Crystal; Case; Method; Remark; Result
bcc Mo Σ11 (332)[1-10] symmetric tilt grain boundary containing O; A = 0.93 nm² per solute; RPBE; only its sign in r2SCAN was checked against measurements; Rice-Wang change in the work of separation per solute atom (negative if embrittling) (solute left where the cleavage finds it) -1.26 eV
Pd impurity at the Σ9 (221)[1-10] symmetric tilt grain boundary in face-centered cubic Cu; A = 0.77 nm² per solute; GGA-PBEsol; only its sign in r2SCAN was checked against measurements; Rice-Wang change in the work of separation per solute atom (negative if embrittling) (solute at its most stable site on either fracture surface) -0.01 eV